Computed values

When SnCdPbSe3 (P3m1) is calculated with DFT (PBEsol), the G_Hill is 23.97 GPa, the Young's modulus (Voigt–Reuss–Hill average) is 63.44 GPa, the elastic stiffness coefficient c11 is 91.13 GPa, the elastic stiffness coefficient c12 is 43.35 GPa, the elastic stiffness coefficient c13 is 47.33 GPa and the elastic stiffness coefficient c33 is 80.88 GPa. When RbLaSnBr6 (P312) is calculated with MACE-MPA-0 (machine-learned potential), the G_Hill is 3.86 GPa, the Young's modulus (Voigt–Reuss–Hill average) is 10.05 GPa, the elastic stiffness coefficient c11 is 19.12 GPa, the elastic stiffness coefficient c12 is 9.43 GPa, the elastic stiffness coefficient c13 is 6.02 GPa and the elastic stiffness coefficient c33 is 7.05 GPa. We ran SevenNet-0 (machine-learned potential) on IrCoLaGe2 (I-4m2) and found that its G_Hill is 29.09 GPa, its Young's modulus (Voigt–Reuss–Hill average) is 80.27 GPa, its elastic stiffness coefficient c11 is 158.5 GPa, its elastic stiffness coefficient c12 is 85.51 GPa, its elastic stiffness coefficient c13 is 93.71 GPa and its elastic stiffness coefficient c33 is 137.6 GPa. When AgNaF2 (P6_3/mmc) is calculated with DFT (PBEsol), the G_Hill is 13.87 GPa, the Young's modulus (Voigt–Reuss–Hill average) is 38.71 GPa, the elastic stiffness coefficient c11 is 78.07 GPa, the elastic stiffness coefficient c12 is 43.52 GPa and the elastic stiffness coefficient c13 is 54.79 GPa.